Computed values

When a Cl atom (bonded to Hf; one of 2 alike) of intact adsorbed HfCl4 on aminated (001) surface of monoclinic HfO₂ with 3.8 bridging NH₂ and 3.8 bridging OH groups per nm² (coverage 0.95 per nm²) is calculated with HSE06 ΔSCF on r2SCAN+rVV10 geometries (remark: not checked against measurements; the surface is metastable, as it has a lower form), the chemical shift ΔE_b of the chlorine 2p3/2 binding energy relative to chlorine bonded to hafnium in HfCl₄ vapour is -3.00 eV.

When a Cl atom (bonded to Si) of intact adsorbed SiH2Cl2 on bare amorphous Al2O3 (coverage 0.90 per nm²) is calculated with HSE06 ΔSCF on r2SCAN+rVV10 geometries (remark: not checked against measurements; one small patch, and a learned potential made the glass; at best metastable, as a reacted form is lower), the chemical shift ΔE_b of the chlorine 2p3/2 binding energy relative to chlorine bonded to silicon in SiH₂Cl₂ vapour is 0.01 eV.

We ran RPBE ΔSCF on r2SCAN+rVV10 geometries on a Cl atom (bonded to 3 Ta of the surface; one of 2 alike) of reacted BCl3 (split into BCl (on Ta) and 2 × Cl (on Ta)) on pristine tantalum (110) substrate (coverage 0.81 per nm²) (remark: not checked against measurements; other products may be lower) and found that its Cl 2p3/2 binding energy shift relative to Cl bonded to B in gas-phase BCl₃ (work function of the adsorbate-free surface added) is -2.48 eV.

We ran PBEsol ΔSCF on r2SCAN+rVV10 geometries on a Cl atom (bonded to In of the surface) of reacted HCl (split into Cl (on In) and H (on As)) on bare, unpassivated (110) In₀.₅Ga₀.₅As (coverage 0.69 per nm²) (remark: not checked against measurements; the alloy is an ordered stand-in; other products may be lower) and found that its chemical shift ΔE_b of the chlorine 2p3/2 binding energy relative to chlorine bonded to hydrogen in HCl vapour is -5.00 eV.

We ran PBEsol ΔSCF on r2SCAN+rVV10 geometries on a Cl atom (bonded to W) of intact adsorbed WCl5 on bare C54-TiSi2(001) (coverage 0.64 per nm²) (remark: not checked against measurements; the thin slab distorts; the surface is metastable, as it has a lower form; at best metastable, as a reacted form is lower; a charge-transfer final state, so the main line may lie higher) and found that its Cl 2p3/2 binding energy shift relative to Cl bonded to H in gas-phase HCl (work function of the adsorbate-free surface added) is -6.02 eV.

We ran PBEsol ΔSCF on r2SCAN+rVV10 geometries on a Cl atom (bonded to C; one of 2 alike) of intact adsorbed CCl4 on pristine copper (111) substrate (coverage 1.14 per nm²) (remark: not checked against measurements; at best metastable, as a reacted form is lower; a charge-transfer final state, so the main line may lie higher) and found that its Cl 2p3/2 binding energy shift relative to Cl bonded to C in gas-phase CCl₄ (work function of the adsorbate-free surface added) is -1.90 eV.

When a Cl atom (bonded to 3 W of the surface) of the adsorbed product of the step SiCl4 → SiCl3* + Cl* on pristine tungsten (110) substrate (coverage 0.88 per nm²) is calculated with r2SCAN ΔSCF on r2SCAN+rVV10 geometries (remark: not checked against measurements; the product may have lower forms), the Cl 2p3/2 binding energy shift relative to Cl bonded to Si in gas-phase SiCl₄ (work function of the adsorbate-free surface added) is -2.27 eV, the Cl 2p3/2 BE shift, initial-state part (adsorbate-free surface WF added, reference: Cl bonded to Si in gas-phase SiCl₄) is 1.04 eV and the Cl 2p3/2 BE shift due to final-state effects, referenced to Cl bound to Si in SiCl₄ vapor (WF of the adsorbate-free surface added to the BE) is -3.31 eV.

When a Cl atom (bonded to 2 Cu of the surface; one of 2 alike) of reacted Si2Cl6 (split into Cl4Si2 (on Cu and O) and 2 × Cl (on Cu)) on bare, unpassivated (111) Cu₂O (coverage 0.81 per nm²) is calculated with PBEsol ΔSCF on r2SCAN+rVV10 geometries (remark: not checked against measurements; another termination may be more stable; the surface is metastable, as it has a lower form; other products may be lower), the chemical shift ΔE_b of the chlorine 2p3/2 binding energy relative to chlorine bonded to silicon in Si₂Cl₆ vapour is -3.26 eV.